First-principles data

A neutral rubidium monovacancy in Rb2CuTaS4 (space group Fddd) (32-atom supercell, elemental reference states) was studied in BEEF-vdW (remark: doubtful: it includes the strain energy of another functional's geometry), where its E_form equals 3.38 eV.
Within PBEsol, RbAuSeS2(100) (space group C2/c) (film 12.1 angstroms in thickness) is found to have an E_vac − E_VBM of 4.80 eV.